Computed values

We ran transition-state theory on optB88-vdW//r2SCAN+rVV10 on tetrakis(dimethylamido)hafnium adsorbed on a full inhibitor layer of CF3COOH (bound by CF3COOH + OH* → C2O2F3* + H2O; 3.4 per nm²), less one molecule per cell, on amorphous SiO₂ film surface with an areal OH density of 4.1/nm² (1.45 nm² cell) (remark: not checked against measurements; one patch of a glass that a learned potential made; the slab has a lower form; with estimated vibrations) and found that its log10 of the rate constant of molecular desorption in s⁻¹ (150 °C) is 8.6, its log10 of the rate constant of molecular desorption in s⁻¹ (250 °C) is 10.6 and its log10 of the rate constant of molecular desorption in s⁻¹ (350 °C) is 11.9.
We ran transition-state theory on optB88-vdW//r2SCAN+rVV10 on (cyclopentadienyl)tris(dimethylamido)hafnium adsorbed on a full inhibitor layer of 1,3-dimethylimidazol-2-ylidene (bound by IMe → C5H7N2* + ½ H2; 3.8 per nm²) on clean Ru(0001) surface (1.57 nm² cell) (remark: not checked against measurements; with estimated vibrations) and found that its log10 of the rate constant of molecular desorption in s⁻¹ (150 °C) is 10.2, its log10 of the rate constant of molecular desorption in s⁻¹ (250 °C) is 11.9 and its log10 of the rate constant of molecular desorption in s⁻¹ (350 °C) is 13.1.
When SiH2Cl2 adsorbed on H-terminated Ge(100)-(2×1), one H per surface dimer atom (1.28 nm² cell) is calculated with transition-state theory on HSE06-D3(BJ)//r2SCAN+rVV10 (remark: not checked against measurements), the log10 of the rate constant of molecular desorption in s⁻¹ (150 °C) is 11.7, the log10 of the rate constant of molecular desorption in s⁻¹ (250 °C) is 12.5 and the log10 of the rate constant of molecular desorption in s⁻¹ (350 °C) is 13.0.
When BCl3 adsorbed on Cl-terminated Si(100)-(2×1), one Cl per surface dimer atom (1.18 nm² cell) is calculated with transition-state theory on optB88-vdW//r2SCAN+rVV10 (remark: not checked against measurements), the log10 of the rate constant of molecular desorption in s⁻¹ (150 °C) is 12.5.
We ran transition-state theory on optB88-vdW//r2SCAN+rVV10 on (2,4-dimethylpentadienyl)(ethylcyclopentadienyl)ruthenium adsorbed on a full inhibitor layer of acetylacetone (enol) (bound by Hacac → C5H7O2* + ½ H2; 3.4 per nm²) on clean TiN(100) (1.78 nm² cell) (remark: not checked against measurements; its electronic state is in doubt; with estimated vibrations) and found that its log10 of the rate constant of molecular desorption in s⁻¹ (150 °C) is 11.2 and its log10 of the rate constant of molecular desorption in s⁻¹ (250 °C) is 12.7.
When H2 adsorbed on amorphous Si3N4 with 4.3 NH2 and 4.3 NH per nm², carrying the product of Ru(dmbd)(CO)3 → Ru(dmbd)(CO)2* + CO (1.16 nm² cell) is calculated with transition-state theory on HSE06-D3(BJ)//r2SCAN+rVV10 (remark: not checked against measurements; one patch of a glass that a learned potential made; the slab has a lower form), the log10 of the rate constant of molecular desorption in s⁻¹ (350 °C) is 13.1 and the log10 of the rate constant of molecular desorption in s⁻¹ (450 °C) is 13.0.
We ran transition-state theory on r2SCAN+rVV10 on tetrakis(dimethylamido)hafnium adsorbed on a full inhibitor layer of hexafluoroacetylacetone (enol) (bound by Hhfac → C5HO2F6* + ½ H2; 2.7 per nm²) on clean Cu(111) surface (1.48 nm² cell) (remark: not checked against measurements; with estimated vibrations) and found that its log10 of the rate constant of molecular desorption in s⁻¹ (150 °C) is 12.8.
We ran transition-state theory on ωB97M-V//r2SCAN+rVV10 on MoO2Cl2 adsorbed on a full inhibitor layer of isopropanol (bound by iPrOH + OH* → C3H7O* + H2O; 3.6 per nm²) on amorphous Al₂O₃ film surface with an areal OH density of 7.2/nm² (1.11 nm² cell) (remark: not checked against measurements; one patch of a glass that a learned potential made; the slab has a lower form; with estimated vibrations) and found that its log10 of the rate constant of molecular desorption in s⁻¹ (250 °C) is 12.2.
When tricarbonyl(trimethylenemethane)ruthenium adsorbed on a full inhibitor layer of (dimethylamino)trimethylsilane (bound by SiMe3(NMe2) + H* → SiC3H9* + C2H7N; 3.0 per nm²) on hydroxylated m-ZrO₂(1̄11) surface (4.5 bridging OH/nm²) (1.33 nm² cell) is calculated with transition-state theory on ωB97M-V//r2SCAN+rVV10 (remark: not checked against measurements; with estimated vibrations), the log10 of the rate constant of molecular desorption in s⁻¹ (150 °C) is 12.9.
When tetrakis(dimethylamido)hafnium adsorbed on a full inhibitor layer of 3-hexyne (bound by hexyne + H* → C6H11*; 2.7 per nm²) on amorphous TiO₂ film surface with an areal OH density of 4.1/nm² (1.46 nm² cell) is calculated with transition-state theory on r2SCAN+rVV10 (remark: not checked against measurements; one patch of a glass that a learned potential made; with estimated vibrations), the log10 of the rate constant of molecular desorption in s⁻¹ (150 °C) is 12.4.
When tetraisopropoxohafnium adsorbed on a full inhibitor layer of acetic acid (bound by AcOH → C2H3O2* + ½ H2; 7.4 per nm²), less one molecule per cell, on bare W(110) (1.48 nm² cell) is calculated with transition-state theory on r2SCAN+rVV10 (remark: not checked against measurements; with estimated vibrations), the log10 of the rate constant of molecular desorption in s⁻¹ (150 °C) is 12.1.
When tetrakis(dimethylamido)hafnium adsorbed on a full inhibitor layer of (dimethylamino)trimethylsilane (bound by SiMe3(NMe2) + H* → SiC3H9* + C2H7N; 3.4 per nm²) on amorphous InGaZnO₄ film surface with an areal OH density of 6.9/nm² (1.16 nm² cell) is calculated with transition-state theory on HSE06-D3(BJ)//r2SCAN+rVV10 (remark: not checked against measurements; one patch of a glass that a learned potential made; the slab has a lower form; with estimated vibrations), the log10 of the rate constant of molecular desorption in s⁻¹ (150 °C) is 12.3.
When MoCl5 adsorbed on a full inhibitor layer of 3-hexyne (bound by hexyne + H* → C6H11*; 2.7 per nm²), less one molecule per cell, on amorphous MoO₃ with 4.1 OH/nm² (model of the native oxide on Mo) (1.46 nm² cell) is calculated with transition-state theory on rev-vdW-DF2//r2SCAN+rVV10 (remark: not checked against measurements; one patch of a glass that a learned potential made; with estimated vibrations), the log10 of the rate constant of molecular desorption in s⁻¹ (250 °C) is 12.4.